First-principles data

Within mBEEF, a neutral hafnium vacancy (V_Hf) in orthorhombic W2TaHfSi2 [Fmm2, No. 42] (36-site supercell, all Δμ = 0 relative to the elemental phases) (remark: doubtful: it includes the strain energy of another functional's geometry) is found to have a defect formation enthalpy ΔHf of 2.71 eV. Within DFT-PBEsol, a neutral gallium vacancy (V_Ga) (next to 1 Ga and 1 Pd) in triclinic Ga3PdSr3 [P-1, No. 2] (28-site supercell, all Δμ = 0 relative to the elemental phases) is found to have a defect formation enthalpy ΔHf of 1.05 eV. A neutral platinum vacancy (V_Pt) (12-fold site) in tetragonal InPt5Ge [P4/mmm, No. 123] (28-site supercell, all Δμ = 0 relative to the elemental phases) was studied in DFT-PBEsol, where its defect formation enthalpy ΔHf equals 0.73 eV. A neutral mercury vacancy (V_Hg) (site 1 of 2) in monoclinic ZnHg4CdS6 [Cm, No. 8] (36-site supercell, all Δμ = 0 relative to the elemental phases) was studied in DFT-PBEsol, where its defect formation enthalpy ΔHf equals 2.56 eV. A neutral copper-on-cobalt antisite defect (Cu_Co) (4-fold site) in tetragonal Co3CuY2Ge4 [P-4m2, No. 115] (30-site supercell, all Δμ = 0 relative to the elemental phases) was studied in DFT-PBEsol, where its defect formation enthalpy ΔHf equals -0.19 eV. Within vdW-DF2, a neutral bismuth vacancy (V_Bi) (site 3 of 4) in tetragonal Bi9La2Sr [P4/mmm, No. 123] (24-site supercell, all Δμ = 0 relative to the elemental phases) (remark: doubtful: it includes the strain energy of another functional's geometry) is found to have a defect formation enthalpy ΔHf of -0.10 eV. Within DFT-PBEsol, a neutral Ni-on-Ti antisite in Sc2TiNi9 [P4/mmm] (48-atom cell, from the pure elements) is found to have a defect formation enthalpy ΔHf of 2.72 eV. A neutral Ni vacancy (site 2 of 3) in Y2Ni4CuAs3 [P-4m2] (30-atom cell, from the pure elements) was studied in DFT-PBEsol, where its defect formation enthalpy ΔHf equals 0.77 eV. A neutral aluminum-on-gallium antisite defect (Al_Ga) (site 1 of 3) in triclinic AlGa3InSb5 [P1, No. 1] (30-site supercell, all Δμ = 0 relative to the elemental phases) was studied in DFT-r2SCAN (remark: doubtful: it includes the strain energy of another functional's geometry), where its defect formation enthalpy ΔHf equals -0.08 eV. Within PET-OMat-S (machine-learned potential), a neutral tellurium interstitial (Te_i) in monoclinic MnTe2S6 [C2/m, No. 12] (27-site supercell, all Δμ = 0 relative to the elemental phases) (remark: doubtful: it includes the strain energy of another functional's geometry) is found to have a defect formation enthalpy ΔHf of 1.86 eV. Within DFT-r2SCAN, a neutral yttrium-on-indium antisite defect (Y_In) (site 1 of 2) in trigonal In2Sc3YN6 [P3m1, No. 156] (48-site supercell, all Δμ = 0 relative to the elemental phases) is found to have a defect formation enthalpy ΔHf of -3.95 eV. A neutral strontium-on-lanthanum antisite defect (Sr_La) (site 3 of 3) in tetragonal Au4La3Sr [P4/mmm, No. 123] (32-site supercell, all Δμ = 0 relative to the elemental phases) was studied in PET-OMat-S (machine-learned potential), where its defect formation enthalpy ΔHf equals 0.11 eV. Within MACE-MPA-0 (machine-learned potential), a neutral interstitial oxygen atom (O_i) in cubic PdSc [Pm-3m, No. 221] (Sc-rich environment, 32 atoms per supercell) is found to have a defect formation enthalpy ΔHf of -3.42 eV. A neutral zinc-on-palladium antisite defect (Zn_Pd) (next to 4 Pd, 4 Ti and 6 Zn) in tetragonal Zn3Pd2Ti [P4mm, No. 99] (24-site supercell, all Δμ = 0 relative to the elemental phases) was studied in DFT-HSE06 (remark: doubtful: it includes the strain energy of another functional's geometry), where its defect formation enthalpy ΔHf equals 1.37 eV. A neutral indium vacancy (V_In) in hexagonal InNi3Mg2 [P63/mmc, No. 194] (36-site supercell, all Δμ = 0 relative to the elemental phases) was studied in DFT-r2SCAN, where its defect formation enthalpy ΔHf equals 2.13 eV. Within DFT-PBEsol, a neutral interstitial oxygen atom (O_i) in tetragonal Cu4Rh [I4/m, No. 87] (Rh-rich environment, 30 atoms per supercell) is found to have a defect formation enthalpy ΔHf of 0.57 eV. Within SevenNet-l3i5 (machine-learned potential), a neutral Mn vacancy in MnIr3Al2 [P4/mmm] (24-atom cell, from the pure elements) is found to have a defect formation enthalpy ΔHf of 1.16 eV. Within DFT-PBEsol, a neutral interstitial helium atom (He_i) in tetragonal Ir12Hf3Sc [P4/mmm, No. 123] (32-site supercell, all Δμ = 0 relative to the elemental phases) is found to have a defect formation enthalpy ΔHf of 4.20 eV. A neutral aluminum-on-palladium antisite defect (Al_Pd) in tetragonal AlPd4Mg3 [I4/mmm, No. 139] (32-site supercell, all Δμ = 0 relative to the elemental phases) was studied in PET-MAD-S 1.6 (machine-learned potential), where its defect formation enthalpy ΔHf equals 1.57 eV. A neutral interstitial hydrogen atom (H_i) in tetragonal Pd8Rh [I4/mmm, No. 139] (Rh-rich environment, 27 atoms per supercell) was studied in vdW-DF-cx (remark: doubtful: it includes the strain energy of another functional's geometry), where its defect formation enthalpy ΔHf equals -0.27 eV. Within r2SCAN+D3(BJ)-ATM, a neutral silver vacancy (V_Ag) (next to 7 Ag and 6 Cu) in monoclinic AlCu6Ag5 [Cm, No. 8] (36-site supercell, all Δμ = 0 relative to the elemental phases) is found to have a defect formation enthalpy ΔHf of 1.18 eV. Within optPBE-vdW, a neutral bromine vacancy (V_Br) (site 1 of 2) in monoclinic NbFrOBr4 [C2, No. 5] (35-site supercell, all Δμ = 0 relative to the elemental phases) (remark: doubtful: it includes the strain energy of another functional's geometry) is found to have a defect formation enthalpy ΔHf of 2.43 eV. Within DFT-r2SCAN, a neutral nickel-on-scandium antisite defect (Ni_Sc) in tetragonal NiPd2Sc [P4/mmm, No. 123] (32-site supercell, all Δμ = 0 relative to the elemental phases) (remark: doubtful: it includes the strain energy of another functional's geometry) is found to have a defect formation enthalpy ΔHf of 3.11 eV. Within OFR2, a neutral antimony vacancy (V_Sb) in trigonal InAuNi2Sb [P3m1, No. 156] (45-site supercell, all Δμ = 0 relative to the elemental phases) (remark: doubtful: it includes the strain energy of another functional's geometry) is found to have a defect formation enthalpy ΔHf of 2.25 eV.